{"compound": "beta-Si3N4", "space_group": "P63/m", "system": "C on N's site next to C on Si's site, charge +1, C1 symmetry, atom: the defect's C nearest to C, with 1 C, 1 N and 2 Si as neighbours", "method": "r²SCAN", "remark": "the structure may be metastable in r2SCAN", "largest wavenumber from the one-atom partial Hessian (rest of the lattice frozen) [1/cm]": 821, "Einstein wavenumber along the intermediate principal axis (all other atoms fixed) [1/cm]": 764, "single-atom vibrational frequency in the softest direction with all other atoms frozen [1/cm]": 449}
{"compound": "monoclinic HfO2", "space_group": "P21/c", "system": "O_i–H_i, charge +1, at a 3-fold site of O, C1 symmetry, atom: the defect's H, with 1 O and 1 Hf as neighbours", "method": "r²SCAN", "largest wavenumber from the one-atom partial Hessian (rest of the lattice frozen) [1/cm]": 3428, "Einstein wavenumber along the intermediate principal axis (all other atoms fixed) [1/cm]": 874, "single-atom vibrational frequency in the softest direction with all other atoms frozen [1/cm]": 801}
{"compound": "alpha-quartz SiO2", "space_group": "P3221", "system": "S on O's site next to interstitial F, charge 0, C1 symmetry, atom: the defect's F, with 1 Si as neighbours", "method": "r²SCAN", "largest wavenumber from the one-atom partial Hessian (rest of the lattice frozen) [1/cm]": 717, "Einstein wavenumber along the intermediate principal axis (all other atoms fixed) [1/cm]": 288, "single-atom vibrational frequency in the softest direction with all other atoms frozen [1/cm]": 261}
{"compound": "4H-SiC", "space_group": "P63mc", "system": "Si on C's site, 4H polytype, charge +1, nearly C3v symmetry, atom: the defect's Si, with 4 Si as neighbours", "method": "r²SCAN", "remark": "may depend on the cell's size and k-points", "largest wavenumber from the one-atom partial Hessian (rest of the lattice frozen) [1/cm]": 520, "Einstein wavenumber along the intermediate principal axis (all other atoms fixed) [1/cm]": 481, "single-atom vibrational frequency in the softest direction with all other atoms frozen [1/cm]": 405}